{"compound": "single NO on free-standing 1L 1H-MoS2 (one molecule) with one Mo and all six of its S neighbours missing", "system": "split apart and chemisorbed", "method": "r2SCAN+rVV10", "remark": "one such state, which may not be the lowest", "greatest distance by which a membrane atom is displaced [Å]": 0.25, "net spin magnetic moment μ_s [μ_B]": 1, "largest antiparallel atomic moment, magnitude in the PAW sphere [μ_B]": 0.15, "maximum atomic magnetic moment, absolute value integrated over the PAW sphere [μ_B]": 0.43}
{"compound": "one HF molecule on free-standing monolayer h-BN with a triangular 16-atom hole (ten B and six N) whose 12 rim atoms are replaced by O", "system": "the relaxed defect's two sides differ, and one is called the upper, in its physisorption well on the upper side", "method": "r2SCAN+rVV10", "greatest distance by which a membrane atom is displaced [Å]": 0.05, "net spin magnetic moment μ_s [μ_B]": 0.00}